Crystal; Space group; System; Method; ¹¹B quadrupolar coupling constant C_Q [MHz]; Voronoi atomic spin population ρ [electrons]
BN; F-43m; Cr on B's site, charge 0, spin 3/2, about C2v symmetry, nucleus: B with 4 N at 1.53 to 1.59 Å, 2.55 Å from the atom with the most spin, mean of 4 alike; r2SCAN on HSE06 geometries; 0.36; 0.011